Computed values

r²SCAN+rVV10 predicts that Ac4PbBi3 (space group Pm-3m, No. 221) has a net magnetic moment μ of 0.0 μB per atom.
r²SCAN+rVV10 gives anti-Ruddlesden-Popper Ba4Sb2O (space group I4/mmm, No. 139) a net magnetic moment μ of 0.0 μB per atom.
r2SCAN meta-GGA gives ZrRhBe2 (space group Fm-3m, No. 225) a net magnetic moment μ of 0.0 μB per atom.
r²SCAN+D4 predicts that VO(OH)2 (vanadyl hydroxide) (space group C2/c, No. 15) has a net magnetic moment μ of 0.0 μB per atom.
r2SCAN meta-GGA gives LaB2 (space group P6/mmm) a net magnetic moment μ of 0.0 μB per atom.
r2SCAN meta-GGA gives Ba3Al2Sn2 (space group Immm, No. 71) a net magnetic moment μ of 0.0 μB per atom.
r2SCAN meta-GGA gives ordered Hf0.5Ti0.5Pd2Pt (space group I4/mmm, No. 139) a net magnetic moment μ of 0.0 μB per atom.
rev-vdW-DF2 predicts that ordered SClI (space group C2/c, No. 15) has a net magnetic moment μ of 0.0 μB per atom.